Calculated properties

compound & space group & system & theory & remark & result \\
\hline
cubic WRu$_{2}$ & No. 227 & - & DFT-PBE & - & density of states within about 0.2 eV of the Fermi energy 1.315 states/eV per atom \\
orthorhombic Pt$_{3}$Cd$_{3}$AlAs & No. 25 & - & DFT-PBE & - & density of states within about 0.2 eV of the Fermi energy 0.279 states/eV per atom \\
tetragonal NaPb$_{3}$ & No. 123 & biaxially strained by -0.75% in the (110) plane & DFT-PBEsol & doubtful & density of states within about 0.2 eV of the Fermi energy 0.510 states/eV per atom; Fermi-surface average of v$_{F}$ 5.466 10⁵ m/s; ΔE vs. the undeformed cell 0.719 meV atom⁻¹ \\
rhombohedral CuGaS$_{2}$ & No. 166 & biaxially strained by +3% in the (0001) plane & DFT (LDA) & - & density of states within about 0.2 eV of the Fermi energy 0.372 states/eV per atom; Fermi-surface average of v$_{F}$ 4.277 10⁵ m/s; ΔE vs. the undeformed cell 15.28 meV atom⁻¹; avg. in-plane stress (+ = tension) 5.175 GPa \\
rock-salt ScS & No. 225 & biaxially strained by +1.5% in the (111) plane & DFT-r2SCAN & - & density of states within about 0.2 eV of the Fermi energy 0.522 states/eV per atom; Fermi-surface average of v$_{F}$ 7.291 10⁵ m/s; ΔE vs. the undeformed cell 3.535 meV atom⁻¹; avg. in-plane stress (+ = tension) 2.292 GPa \\
Ni2GeSi & Pmm2 & +1.6% uniaxial strain along [001] & DFT-PBEsol & - & density of states within about 0.2 eV of the Fermi energy 0.317 states/eV per atom; Fermi-surface average of v$_{F}$ 5.956 10⁵ m/s; uniaxial stress σ (positive in tension) 4.266 GPa \\
trigonal CoIr & No. 164 & - & vdW-DF-cx & - & density of states within about 0.2 eV of the Fermi energy 1.040 states/eV per atom; spin polarisation of the electronic states near the Fermi level -8.70 %; maximum spin magnetic moment on a single atom 1.627 μ_B \\
hexagonal ZrReSe$_{4}$ & No. 187 & - & rev-vdW-DF2 & - & density of states within about 0.2 eV of the Fermi energy 0.623 states/eV per atom \\
Sr2CeWS6 & P4/mmm & at 8 GPa & DFT-PBE & doubtful & density of states within about 0.2 eV of the Fermi energy 0.384 states/eV per atom; maximum spin magnetic moment on a single atom 0.000 μ_B \\
cubic Tb$_{3}$Al & No. 221 & +1% uniaxial deformation along [111] & rSCAN & - & density of states within about 0.2 eV of the Fermi energy 0.795 states/eV per atom; Fermi-surface average of v$_{F}$ 2.217 10⁵ m/s; spin polarisation of the electronic states near the Fermi level 6.90 %; maximum spin magnetic moment on a single atom 6.092 μ_B \\
tetragonal IrRhAl$_{2}$ & No. 123 & +2% biaxial strain parallel to (001), zero out-of-plane strain & DFT (LDA) & - & density of states within about 0.2 eV of the Fermi energy 0.297 states/eV per atom; Fermi-surface average of v$_{F}$ 4.333 10⁵ m/s; ΔE vs. the undeformed cell 16.57 meV atom⁻¹; avg. in-plane stress (+ = tension) 9.784 GPa \\
TiOsP & P-62m & - & DFT-PBE & doubtful: the average over energy may be far from the value at the Fermi level itself, and can even change the other way & density of states within about 0.2 eV of the Fermi energy 0.710 states/eV per atom \\